We ran r²SCAN+rVV10 on antiperovskite Ti$_3$InN(110) on tetragonal CuGaSe$_2$(101) and found that its shortest nearest-neighbour distance across the interface is 2.52 Å and its interface dipole is -1.13 eV.
When I-42d MgGeP2(110) on I-42d AgAlS2(110), fit 3 is calculated with r²SCAN+rVV10 (remark: this method missed its lab check), the valence band lineup (MgGeP$_2$ measured from AgAlS$_2$) is 0.75 eV and the conduction band lineup (MgGeP$_2$ measured from AgAlS$_2$) is -0.09 eV.
When cubic InSb(110) with a tetragonal LaOF(100) overlayer is calculated with r²SCAN+rVV10 with HSE06 band edges, the valence band lineup (LaOF measured from InSb) is -2.68 eV and the conduction band lineup (LaOF measured from InSb) is 3.63 eV.
We ran r²SCAN+rVV10 with HSE06 band edges on Co(0001) on Li2CO3(001) (zabuyelite structure) and found that its electron Schottky barrier is 4.38 eV.
We ran r²SCAN+rVV10 with HSE06 band edges on cubic SrS(100) with an orthorhombic SrZrO$_3$(010) overlayer and found that its valence band lineup (SrZrO$_3$ measured from SrS) is -2.07 eV and its conduction band lineup (SrZrO$_3$ measured from SrS) is -0.18 eV.
We ran r²SCAN+rVV10 on hexagonal Nb$_3$Se$_4$(10-10) on SiO$_2$(100) [P4$_1$2$_1$2] and found that its shortest nearest-neighbour distance across the interface is 1.95 Å.
We ran r²SCAN+rVV10 with HSE06 band edges on cubic MnSe(100) with an orthorhombic SrNb$_6$O$_{16}$(010) overlayer and found that its valence band lineup (SrNb$_6$O$_{16}$ measured from MnSe) is -2.98 eV and its conduction band lineup (SrNb$_6$O$_{16}$ measured from MnSe) is -2.04 eV.
We ran r²SCAN on a Ni$_3$Nb electrode on HfSiO$_4$ (remark: a learned potential made the glass) and found that its electrode work function (WF) after interface cleavage is 4.312 eV and its work of separation W$_{sep}$ without relaxation is 1.258 J/m^2.
When cubic CsH(100) with a monoclinic LuNbO$_4$(110) overlayer is calculated with r²SCAN+rVV10 with HSE06 band edges, the valence band lineup (LuNbO$_4$ measured from CsH) is -1.52 eV and the conduction band lineup (LuNbO$_4$ measured from CsH) is 0.46 eV.
When rhombohedral UO$_2$F$_2$(0001) with a cubic GeTe(111) overlayer is calculated with r²SCAN+rVV10 with HSE06 band edges, the valence band lineup (GeTe measured from UO$_2$F$_2$) is 3.75 eV and the conduction band lineup (GeTe measured from UO$_2$F$_2$) is -0.28 eV.
We ran a dielectric-dependent hybrid + SOC on the KNbO$_3$–AgTaO$_3$ heterointerface, strained to SrTiO$_3$ (001) and found that its valence band lineup (KNbO$_3$ measured from AgTaO$_3$) is -0.570 eV, its calculated E$_g$(KNbO$_3$) is 2.983 eV and its calculated E$_g$(AgTaO$_3$) is 3.285 eV.
We ran r²SCAN+rVV10 on K(110) on MoSi2(001) (molybdenum disilicide structure) and found that its work of separation W$_{sep}$ is 1.05 J/m^2, its work of adhesion (limited to the metal's work of cohesion) is 0.26 J/m^2, its wetting angle θ is 0 ° and its interfacial spacing d is 2.57 Å.
When the CoSn$_2$/6H-SiC(0001) contact is calculated with r²SCAN, the energy per unit interface area is 1.27 J/m^2.
When tetragonal TaAs(103) on cubic AlAs(110) is calculated with r²SCAN+rVV10, the shortest nearest-neighbour distance across the interface is 2.42 Å and the interface dipole is 0.26 eV.
When rhombohedral Sb(01-15) on top of monoclinic Cu$_2$SiSe$_3$(010) is calculated with r²SCAN+rVV10 with HSE06 band edges (remark: this method failed a lab check: a barrier's change between two metals on one substrate), the electron Schottky barrier is 0.77 eV and the hole Schottky barrier is 0.64 eV.
We ran r²SCAN with HSE06 band edges on the TiN/CdS(000-1) contact (remark: this method failed a lab check: a barrier's change between two contacts on one III–V crystal; this method failed a lab check: a barrier's change between two nitrides or other such compounds on Si or Ge) and found that its electron Schottky barrier is 0.28 eV and its hole Schottky barrier is 1.89 eV.
We ran r²SCAN+rVV10 with HSE06 band edges on hexagonal WC(10-10) on top of tetragonal HgI$_2$(001) (remark: this method failed a lab check: a barrier's change between two metals on one substrate) and found that its electron Schottky barrier is 1.01 eV and its hole Schottky barrier is 0.76 eV.
When the Cd$_x$Zn$_{1-x}$O (x = 0.1875)–ZnO heterointerface, strained to ZnO (0001) is calculated with HSE06 + SOC (remark: this method failed a lab check: barrier for holes), the valence band lineup (Cd$_{0.1875}$Zn$_{0.8125}$O measured from ZnO) is 0.107 eV.
When Pnma MoO3(100) on Fddd RuGa2(001) is calculated with r²SCAN+rVV10 with HSE06 band edges, the valence band lineup (MoO$_3$ measured from RuGa$_2$) is -3.68 eV and the conduction band lineup (MoO$_3$ measured from RuGa$_2$) is -1.06 eV.
We ran a dielectric-dependent hybrid + SOC on LaInO3/BaSnO3 on LaInO3(001) and found that its valence band lineup (LaInO$_3$ measured from BaSnO$_3$) is 0.551 eV, its calculated E$_g$(LaInO$_3$) is 4.780 eV and its calculated E$_g$(BaSnO$_3$) is 3.041 eV.
When monolayer MoSSe (S side down) on ZrSiTe is calculated with r²SCAN+rVV10 with HSE06 band edges (remark: this method failed a lab check: a barrier's change between two contacts, against spectra), the electron Schottky barrier is 0.631 eV and the hole Schottky barrier is 1.316 eV.
We ran r²SCAN on the Zr$_6$FeAl$_2$/CdZnTe$_2$(110) contact and found that its energy per unit interface area is 0.30 J/m^2.
When cubic BaF$_2$(110) with a monoclinic As$_2$Se$_3$(010) overlayer is calculated with r²SCAN+rVV10 with HSE06 band edges, the valence band lineup (As$_2$Se$_3$ measured from BaF$_2$) is 3.27 eV and the conduction band lineup (As$_2$Se$_3$ measured from BaF$_2$) is -3.60 eV.
When TaAl3 on AlGaN2(000-1) is calculated with r²SCAN with HSE06 band edges (remark: this method failed its lab check), the electron Schottky barrier is 0.89 eV and the hole Schottky barrier is 3.29 eV.
When WSeS/SbI$_3$ bilayer is calculated with r²SCAN+rVV10 with HSE06 band edges (remark: this method failed a lab check: barrier for holes), the valence band lineup (SbI$_3$ measured from WSeS) is -0.548 eV.
We ran r²SCAN with HSE06 band edges on a largely disordered BeZr electrode on ZrO$_2$, with 4.5 O/nm² at the interface (remark: a learned potential made the glass; doubtful) and found that its hole Schottky barrier is 4.265 eV.
When MoTeS/PtTe$_2$ bilayer is calculated with r²SCAN+rVV10 (remark: unreliable, as it has next to no gap), the interlayer binding energy is 16.72 meV Å⁻², the vdW gap width is 3.505 Å and the interface dipole is 0.306 eV.
We ran r²SCAN+rVV10 on a Rh(111)/IrO$_2$(110) stack and found that its work of separation W$_{sep}$ is 2.59 J/m^2, its work of adhesion (limited to the metal's work of cohesion) is 2.59 J/m^2, its wetting angle θ is 92 ° and its interfacial spacing d is 1.63 Å.
We ran r²SCAN on Ga in Cu at 550 K and found that its segregation free energy at grain boundaries (ΔF$_{seg}$) is -0.226 eV, its segregation energy at the most favorable site is -0.296 eV and its volume change per dissolved impurity atom is 2.931 Å^3.
We ran r²SCAN+rVV10 with HSE06 band edges on chalcopyrite AgGaTe$_2$(110) with a tetragonal AgInSe$_2$(110) overlayer (remark: not checked against measurements) and found that its valence band lineup (AgInSe$_2$ measured from AgGaTe$_2$) is -0.54 eV and its conduction band lineup (AgInSe$_2$ measured from AgGaTe$_2$) is -0.71 eV.
We ran r²SCAN+rVV10 on hexagonal Zr(10-10) on rhombohedral RbYS$_2$(10-11) and found that its shortest nearest-neighbour distance across the interface is 2.61 Å and its interface dipole is 1.80 eV.
When trigonal Er$_2$O$_2$Se(0001) with a cubic PbSe(111) overlayer is calculated with r²SCAN+rVV10 with HSE06 band edges (remark: 4f levels left out), the valence band lineup (PbSe measured from Er$_2$O$_2$Se) is 0.76 eV.